[RPBE] C interstitial at the 48.9° asymmetric Σ51 (1 -4 0)/(-10 -2 7) grain boundary in bcc Mo, 123 sites prescreened with a machine-learned potential, this one at rank 104 from the most stable, 0.81 solute atoms per square nanometre (remark: not checked against measurements): segregation energy from its most stable site in bulk Mo (negative if bound) = -0.14 eV